Simulation summary

CClF3 in Cmc21, at 8 GPa by MVS => calculated VBM–CBM gap 7.76 eV
monoclinic MgZn5S4Te2 in Cm by AM05 => calculated VBM–CBM gap 1.12 eV